First-principles data

* Ir2EuLaB2N2 (P4mm, No. 99): r²SCAN Ir NQCC (absolute value) 848 MHz, Ir NQR frequency ν_NQR (highest line) 424 MHz
* InAu2Ba2 (C2/c, No. 15): r²SCAN Au NQCC (absolute value) 449 MHz, Au NQR frequency ν_NQR (highest line) 227 MHz
* AuCsTe (Pmma, No. 51): r2SCAN+rVV10 Au NQCC (absolute value) 591 MHz, Au NQR frequency ν_NQR (highest line) 300 MHz
* HgCu2GeSe2S2 (Fmm2, No. 42): r²SCAN Hg NQCC (absolute value) 95.2 MHz, Hg NQR frequency ν_NQR (highest line) 52.9 MHz, quadrupole asymmetry parameter for germanium 0.32
* BaAuBi (I41md): r2SCAN+rVV10 Au NQCC (absolute value) 513 MHz, Au NQR frequency ν_NQR (highest line) 256 MHz
* K2Ir3O9 (I23): r²SCAN Ir NQCC (absolute value) 409 MHz, Ir NQR frequency ν_NQR (highest line) 218 MHz
* AuCuCa3 (C2/m, No. 12): r²SCAN Au NQCC (absolute value) 185 MHz, Au NQR frequency ν_NQR (highest line) 93.2 MHz
* Ba2Ir2Sn2B (C2/m): r²SCAN Ir NQCC (absolute value) 91.4 MHz, Ir NQR frequency ν_NQR (highest line) 46.1 MHz
* Ir2Ni (I4/mmm, No. 139): r²SCAN Ir NQCC (absolute value) 67.3 MHz, Ir NQR frequency ν_NQR (highest line) 33.6 MHz
* VTaSr2O6 (P21/c, No. 14): r2SCAN+U Ta NQCC (absolute value) 884 MHz, Ta NQR frequency ν_NQR (highest line) 184 MHz, EFG Vzz (V) -8.90 ×10²¹ V/m², quadrupole asymmetry parameter for vanadium 0.14, V NQCC (absolute value) 11.2 MHz, V NQR frequency ν_NQR (highest line) 2.39 MHz
* PdIrBa2N (P4/mmm, No. 123): r2SCAN+rVV10 Ir NQCC (absolute value) 1319 MHz, Ir NQR frequency ν_NQR (highest line) 660 MHz
* Rb2Hg2PdBr8 (C2/m): r2SCAN+rVV10 Hg NQCC (absolute value) 439 MHz, Hg NQR frequency ν_NQR (highest line) 223 MHz
* Ga3Ir4Co (I4/mmm, No. 139): r²SCAN Ir NQCC (absolute value) 73.3 MHz, Ir NQR frequency ν_NQR (highest line) 38.4 MHz
* Fe2LaGeN (Cmcm, No. 63): r²SCAN N NQCC (absolute value) 0.146 MHz
* Ir2LaO6 (P-31m, No. 162): r²SCAN Ir NQCC (absolute value) 106 MHz, Ir NQR frequency ν_NQR (highest line) 52.8 MHz
* Al3Cu2IrSc3 (P-62m, No. 189): r²SCAN Ir NQCC (absolute value) 351 MHz, Ir NQR frequency ν_NQR (highest line) 175 MHz
* CsHgI3 (C2/m): r2SCAN+rVV10 Hg NQCC (absolute value) 151 MHz, Hg NQR frequency ν_NQR (highest line) 84.4 MHz
* In2Ir4EuGe4 (I-42m, No. 121): r²SCAN Ir NQCC (absolute value) 310 MHz, Ir NQR frequency ν_NQR (highest line) 156 MHz
* ScAuAl2 (Cmcm): r²SCAN Au NQCC (absolute value) 180 MHz, Au NQR frequency ν_NQR (highest line) 90.9 MHz
* IrPtSr2O6 (C2/m, No. 12): r²SCAN Ir NQCC (absolute value) 416 MHz, Ir NQR frequency ν_NQR (highest line) 208 MHz
* AuCuS (Cmcm, No. 63): r²SCAN Au NQCC (absolute value) 556 MHz, Au NQR frequency ν_NQR (highest line) 279 MHz
* SnAuLaTe3 (P21/m, No. 11): r2SCAN+rVV10 Au NQCC (absolute value) 54.3 MHz, Au NQR frequency ν_NQR (highest line) 30.4 MHz
* IrScSi (P-62m, No. 189): r²SCAN Ir NQCC (absolute value) 297 MHz, Ir NQR frequency ν_NQR (highest line) 148 MHz
* HgMg2F6 (P-31m, No. 162): r²SCAN Hg NQCC (absolute value) 6.99 MHz, Hg NQR frequency ν_NQR (highest line) 3.49 MHz
* AuPdYbSi2 (I-4m2, No. 119): r²SCAN Au NQCC (absolute value) 9.84 MHz, Au NQR frequency ν_NQR (highest line) 4.92 MHz, EFG Vzz (Si) -0.61 ×10²¹ V/m², quadrupole asymmetry parameter for silicon 0.26
* Cs2Rb3AuP2 (P63/mmc): r2SCAN+rVV10 Au NQCC (absolute value) 829 MHz, Au NQR frequency ν_NQR (highest line) 415 MHz
* IrTi3Sr4O12 (P4/m, No. 83): r²SCAN Ir NQCC (absolute value) 599 MHz, Ir NQR frequency ν_NQR (highest line) 300 MHz
* AuCuRhMn (I-4m2, No. 119): r²SCAN Au NQCC (absolute value) 237 MHz, Au NQR frequency ν_NQR (highest line) 118 MHz
* Ga2Ir2Mg (P4/mbm, No. 127): r²SCAN Ir NQCC (absolute value) 304 MHz, Ir NQR frequency ν_NQR (highest line) 170 MHz
* Hg2NaF8 (C2/m, No. 12): r2SCAN+rVV10 Hg NQCC (absolute value) 141 MHz, Hg NQR frequency ν_NQR (highest line) 71.0 MHz
* GaIrZr4 (P4/mcc, No. 124): r²SCAN Ir NQCC (absolute value) 525 MHz, Ir NQR frequency ν_NQR (highest line) 263 MHz
* Cu2IrSr (R3m, No. 160): r²SCAN Ir NQCC (absolute value) 414 MHz, Ir NQR frequency ν_NQR (highest line) 207 MHz